Simulation summary

PET-MAD-S 1.6 (machine-learned potential) run on w-boron nitride, (10-10) surface plane, 8.8 Å thick film finished: surface formation energy = 2.2 J/m2
PET-OMat-S (machine-learned potential) run on Mo2Ni3P (No. 194), (10-10) surface plane, 4.1 Å thick film finished: surface formation energy = 2.3 J/m2
SevenNet-l3i5 (machine-learned potential) run on PtPdSi (No. 119), (100) surface plane, 8.1 Å thick film (remark: doubtful) finished: surface formation energy = 1.2 J/m2
r2SCAN+rVV10 run on Cr (Im-3m), (111) surface, 4.1 Å film (remark: doubtful: it includes the strain energy of another functional's geometry) finished: surface formation energy = 3.9 J/m2 [experiment: Cr (bcc, Im-3m): mean surface energy = 2.2 J/m²]
DFT (PBEsol) run on HfCd (No. 129), (110) surface plane, 4.3 Å thick film finished: surface formation energy = 1.5 J/m2
DFT (PBE) run on cristobalite-type germanium(IV) oxide (No. 92), (001) surface plane, 9.1 Å thick film finished: surface formation energy = 1.4 J/m2
PET-OMat-S+D3(BJ) (machine-learned potential) run on ordered Hg0.5Zn0.5S (No. 156), (11-20) surface plane, 3.9 Å thick film finished: surface formation energy = 0.4 J/m2
AM05 run on Au2Ni3Sn2 (C2/m), (001) surface, 10.0 Å film (remark: doubtful: it includes the strain energy of another functional's geometry) finished: surface formation energy = 1.3 J/m2
PET-OMat-S (machine-learned potential) run on zinc telluride (ZnTe), (110) surface plane, 4.2 Å thick film finished: surface formation energy = 0.2 J/m2 [experiment: surface energy = 0.56 J/m² ((110) face, fracture energy, fracture experiments)]
r2SCAN meta-GGA run on SnHfGe2 (R3m), (11-20) surface, 8.7 Å film (remark: doubtful: it includes the strain energy of another functional's geometry) finished: surface formation energy = 0.0 J/m2
DFT (PBEsol) run on ordered In0.4Ga0.6P (No. 160), (11-20) surface plane, 7.9 Å thick film finished: surface formation energy = 0.7 J/m2
MACE-MPA-0 (machine-learned potential) run on rock-salt lithium hydride, (110) surface plane, 11.4 Å thick film finished: surface formation energy = 0.9 J/m2
DFT (PBEsol) run on TiCrH (No. 38), (010) surface plane, 4.8 Å thick film (remark: doubtful: it includes the strain energy of another functional's geometry) finished: surface formation energy = 2.4 J/m2
PET-OMAD-S (machine-learned potential) run on Hg2SSe (P3m1), (11-20) surface, 4.3 Å film finished: surface formation energy = 0.1 J/m2
DFT-LDA run on TiMoN (No. 119), (100) surface plane, 4.2 Å thick film (remark: doubtful: it includes the strain energy of another functional's geometry) finished: surface formation energy = 2.3 J/m2
PET-OMAD-S (machine-learned potential) run on Zn2SSe (P3m1), (11-20) surface, 5.9 Å film finished: surface formation energy = 0.4 J/m2
DFT (PBEsol) run on fcc elemental ruthenium, (111) surface plane, 6.6 Å thick film (remark: doubtful: it includes the strain energy of another functional's geometry) finished: surface formation energy = 2.7 J/m2
DFT (PBE) run on TaW (No. 65), (010) surface plane, 9.2 Å thick film finished: surface formation energy = 2.7 J/m2
DFT (PBE) run on AlGaN2 (P-4m2), (100) surface, 4.7 Å film (remark: doubtful: it includes the strain energy of another functional's geometry) finished: surface formation energy = 2.1 J/m2
MACE-MPA-0 (machine-learned potential) run on WC-type molybdenum monocarbide, (11-20) surface plane, 4.3 Å thick film finished: surface formation energy = 3.1 J/m2
PET-OMat-S (machine-learned potential) run on Mn2Fe2Co (No. 12), (100) surface plane, 5.7 Å thick film finished: surface formation energy = 2.8 J/m2
MACE-MPA-0 (machine-learned potential) run on monoclinic HfO2 (P21/c), (001) surface, 5.2 Å film finished: surface formation energy = 1.0 J/m2
revPBE run on zirconium(III) nitride (ZrN) (No. 194), (10-10) surface plane, 11.1 Å thick film (remark: doubtful: it includes the strain energy of another functional's geometry) finished: surface formation energy = 1.9 J/m2
DFT (PBE) run on niobium monoarsenide (NbAs) (No. 109), (110) surface plane, 6.1 Å thick film (remark: doubtful: it includes the strain energy of another functional's geometry) finished: surface formation energy = 1.8 J/m2
DFT (PBE) run on TiTaC2 (No. 123), (110) surface plane, 6.6 Å thick film finished: surface formation energy = 1.5 J/m2
MACE-MPA-0 (machine-learned potential) run on TiMo (No. 65), (010) surface plane, 4.6 Å thick film finished: surface formation energy = 2.1 J/m2
DFT (PBEsol) run on CuAuSn (No. 139), (100) surface plane, 8.1 Å thick film finished: surface formation energy = 1.0 J/m2
DFT-LDA run on niobium(II) oxide (NbO) (No. 221), (110) surface plane, 9.9 Å thick film finished: surface formation energy = 3.1 J/m2
MACE-MPA-0 (machine-learned potential) run on ordered Cd0.2Zn0.8Se (No. 119), (100) surface plane, 8.2 Å thick film finished: surface formation energy = 0.3 J/m2
DFT (PBEsol) run on Al2NP (No. 160), (11-20) surface plane, 3.4 Å thick film finished: surface formation energy = 0.5 J/m2
DFT (PBE) run on Ca3BN3 (No. 123), (110) surface plane, 7.6 Å thick film finished: surface formation energy = 0.6 J/m2
DFT (PBEsol) run on Ni3In2Bi2 (C2/m), (001) surface, 15.4 Å film finished: surface formation energy = 0.7 J/m2